DFT results

Formula; Symmetry; Method; E_f [eV atom⁻¹]
tetragonal intermetallic LaPtSn3; I4mm; r²SCAN+SOC; -0.7
monoclinic magnesium tantalum nitride Mg2TaN3; C2/m; PET-MAD-S 1.6+D3(BJ) (machine-learned potential); -1.4